Calculated properties

r2SCAN gives a substitutional As impurity at the N site adjacent to the H interstitial (As_N–Hᵢ) in gallium nitride (GaN) (charge +1, Cs symmetry, local vibrational mode: the 4th highest of 4, mostly of atoms other than the defect's H, in a phonon gap) (remark: its lab check passed, but had no case like this) a deuterium isotopic shift Δν in the harmonic approximation (D substituted for the defect H) of -10.2 cm-1, a harmonic isotopic frequency ratio ω_H/ωD (D substituted for the H atom of the defect) of 1.026 and an isotopic shift in harmonic frequency on replacing ¹⁴N with ¹⁵N at a site 1.03 Å from the defect's H of -8.6 cm-1. r2SCAN predicts that a substitutional C impurity at the O site adjacent to a substitutional C impurity at the O site (C_O–C_O) in monoclinic hafnium oxide (space group #14) (charge +2, at a 3-fold site of O, C1 symmetry, local vibrational mode: the only one, mainly a stretch of C-C) (remark: its lab check passed, but had no case like this) has a Δω_harm (¹²C→¹³C at both defect C atoms) of -75.3 cm-1. r2SCAN predicts that the C interstitial adjacent to the O interstitial (Cᵢ–Oᵢ) in silicon (Si) (charge +1, Cs symmetry, local vibrational mode: the highest of 4) has a harmonic isotopic shift Δν relative to ¹²C on ¹³C labeling of the defect's C atom of -35.3 cm-1, a harmonic ¹⁶O → ¹⁸O isotope shift for the defect O atom of -1.5 cm-1 and an isotopic shift Δν in the harmonic approximation (³⁰Si relative to ²⁸Si at a site 1.80 Å from the C of the defect) of -2.6 cm-1. r2SCAN gives Ge on Si's site next to interstitial H in β-Si3N4 (space group P63/m) (charge +1, C1 symmetry, local vibrational mode: the 3rd highest of 4, a bend or wag of H across its bond to N) an isotopic shift in harmonic frequency on replacing ¹⁴N with ¹⁵N at a site 1.07 Å from the defect's H of -1.7 cm-1. r2SCAN gives the N interstitial adjacent to the O interstitial (Nᵢ–Oᵢ) in 4H-silicon carbide (4H polytype, charge +1, Cs symmetry, local vibrational mode: the 4th highest of 5 found about its light atoms) (remark: may lie within the host's longitudinal optical band) a ν_harm(¹⁵N) − ν_harm(¹⁴N) for isotopic substitution of the defect N of -1.2 cm-1. r2SCAN predicts that In on Ga's site next to interstitial H in beta-Ga2O3 (space group C2/m) (charge +1, at a 6-fold site of Ga, C1 symmetry, local vibrational mode: the 2nd highest of 3, a bend or wag of H across its bond to O) has a deuterium isotopic shift Δν in the harmonic approximation (D substituted for the defect H) of -332.6 cm-1, a harmonic isotopic frequency ratio ω_H/ωD (D substituted for the H atom of the defect) of 1.378 and a ¹⁶O → ¹⁸O isotope shift of the harmonic frequency for an O atom 1.00 Å from the defect H atom of -2.0 cm-1. r2SCAN predicts that a N-on-O antisite defect adjacent to an O monovacancy (N_O–V_O) in disilicon dinitride oxide (Si₂N₂O) (space group #36) (charge +1, Cs symmetry, local vibrational mode: the highest of 2, an asymmetric Si-N-Si stretch) (remark: its lab check passed, but had no case like this; the structure may be metastable in r2SCAN) has a ν_harm(¹⁵N) − ν_harm(¹⁴N) for isotopic substitution of the defect N of -34.7 cm-1. r2SCAN gives a substitutional B impurity at the Si site adjacent to a substitutional F impurity at the O site (B_Si–F_O) in quartz (silica) (space group #154) (charge 0, C1 symmetry, local vibrational mode: the 3rd highest of 5, in a phonon gap) (remark: its lab check passed, but had no case like this) a harmonic vibrational frequency shift on substituting ¹⁰B for the defect's ¹¹B of 7.2 cm-1. r2SCAN predicts that a substitutional N impurity at the O site adjacent to an In monovacancy (N_O–V_In) in bixbyite indium oxide (space group #206) (charge +4, C1 symmetry, local vibrational mode: the 2nd highest of 6 found about its light atoms) (remark: its lab check passed, but had no case like this; further local modes may be missing) has a ν_harm(¹⁵N) − ν_harm(¹⁴N) for isotopic substitution of the defect N of -27.0 cm-1. r2SCAN predicts that Ga on Ge's site next to interstitial H in rutile GeO2 (space group P42/mnm) (charge 0, C1 symmetry, local vibrational mode: the highest of 3, mainly a stretch of O-H) has a deuterium isotopic shift Δν in the harmonic approximation (D substituted for the defect H) of -920.8 cm-1, a harmonic isotopic frequency ratio ω_H/ωD (D substituted for the H atom of the defect) of 1.374 and a ¹⁶O → ¹⁸O isotope shift of the harmonic frequency for an O atom 0.98 Å from the defect H atom of -10.9 cm-1. r2SCAN gives a substitutional C impurity at the Al site adjacent to the H interstitial (C_Al–Hᵢ) in alpha-alumina (charge +2, C1 symmetry, local vibrational mode: the 2nd highest of 6) (remark: its lab check passed, but had no case like this; may depend on the cell's size and k-points) a harmonic isotopic shift Δν relative to ¹²C on ¹³C labeling of the defect's C atom of -42.5 cm-1.